{"compound": "amorphous multicomponent oxide with In, Ga and Zn cations in a mole ratio of 2:3:1", "system": "O atom (bonded to 1 In, 1 Ga and 2 Zn at 1.88 to 2.15 Å), defect-free, melt-quenched sample 1", "method": "r2SCAN with semicore states", "remark": "such values missed their lab check; a learned potential made the glass", "C_Q(¹⁷O) [MHz]": 3.11}